First-principles data

- La3Mg4Sb5O21 in C2, (301)-oriented surface: r²SCAN (remark: may be polar) surface energy per unit area 1.41 J/m^2
- Hg2TeI2 in I-42d, (301)-oriented surface: r2SCAN+rVV10 surface energy per unit area 0.11 J/m^2
- Sc4Co2Pd5Sn4 in P-42m, (110)-oriented surface: r²SCAN surface energy per unit area 1.31 J/m^2
- Na2HgSn in Cmcm, (001)-oriented surface: r2SCAN+rVV10 surface energy per unit area 0.55 J/m^2
- Fe3RhSi4 in R3, (11-23)-oriented surface: r²SCAN surface energy per unit area 1.94 J/m^2
- BiMnO3 in Cc, (100) surface: r2SCAN+rVV10 (remark: may be polar) surface energy per unit area 0.73 J/m^2
- Co2RuBe3 in C2/m, (20-1)-oriented surface: r²SCAN surface energy per unit area 2.49 J/m^2
- Ti3W5Ru2 in P4/mmm, (103)-oriented surface: r²SCAN surface energy per unit area 3.37 J/m^2
- Re3Co in Pm-3n, (221)-oriented surface, no spin: PBEsol surface energy per unit area 3.33 J/m^2
- 1T-vanadium diselenide, (0001)-oriented surface: r2SCAN+rVV10 surface energy per unit area 0.19 J/m^2
- Ca2NiCoN2 in P42/mnm, (101) surface: PBEsol surface energy per unit area 1.60 J/m^2
- Ca2TiVN4 in P4mm, (001)-oriented surface: r²SCAN surface energy per unit area 1.03 J/m^2
- AgCuZnGeTe4 in I-4, (103)-oriented surface: r2SCAN+rVV10 surface energy per unit area 0.48 J/m^2
- Mo2Re2H3 in Pbam, (010) surface: PBEsol surface energy per unit area 2.43 J/m^2
- K2Si2B6O in R-3m, (0001)-oriented surface: r²SCAN surface energy per unit area 0.86 J/m^2
- HfCrAs in P-62m, (20-21)-oriented surface: r²SCAN surface energy per unit area 1.63 J/m^2
- Pt2Al3Si in Pn-3m, (110)-oriented surface: PBEsol surface energy per unit area 1.55 J/m^2
- B2 AuZn in Pm-3m, (110)-oriented surface: r²SCAN surface energy per unit area 0.90 J/m^2
- MgBe2(CN2)3 in P-3c1, (11-20) surface: r²SCAN (remark: perhaps lowered by a distortion) surface energy per unit area 0.29 J/m^2
- TaRhCu in I4mm, (112)-oriented surface: r²SCAN surface energy per unit area 2.30 J/m^2
- Cs2XeF6 in Cmce, (100)-oriented surface: r²SCAN (remark: perhaps lowered by a distortion) surface energy per unit area 0.03 J/m^2
- Hf2Ni9Ge in P4/mmm, (001)-oriented surface, no spin: r²SCAN surface energy per unit area 2.26 J/m^2
- mercury telluride in P-3m1, (10-13)-oriented surface: r2SCAN+rVV10 (remark: perhaps lowered by a distortion) surface energy per unit area 0.14 J/m^2
- dihafnium silicide in Fddd, (101)-oriented surface: r²SCAN surface energy per unit area 2.22 J/m^2